Fe2CoNi5 (Pmmm), uniaxial strain ∥ [001]: +2.4% / PBEsol / DOS within ~0.2 eV of EF: 0.684 states/eV per atom / degree of spin polarisation around EF: -55.48 % / maximum atom-resolved spin moment: 2.773 Bohr magnetons / strain energy Es: 3.249 meV atom⁻¹ / uniaxial tensile stress (negative in compression): 4.173 GPa
Sc5RhZn4 (P4/mmm) / TM / DOS within ~0.2 eV of EF: 0.796 states/eV per atom
TaNbCo4Mo2 (P-4m2), (001) plane strained biaxially by +0.5% / OFR2 / DOS within ~0.2 eV of EF: 1.343 states/eV per atom
Hf4IrNi3 (R-3m), in the unit cell of Ti4IrNi3 / r2SCAN / DOS within ~0.2 eV of EF: 0.808 states/eV per atom